DFT results

Within DFT (r2SCAN), SrYZn2 [P4/mmm] is found to have a wavelength (dip in reflectance) of 560 nm and a reflectance (dip in reflectance) of 47 %.
Within r2SCAN+rVV10, NbS8Ti3 [R-3m] is found to have a wavelength (dip in reflectance) of 420 nm and a reflectance (dip in reflectance) of 19 %.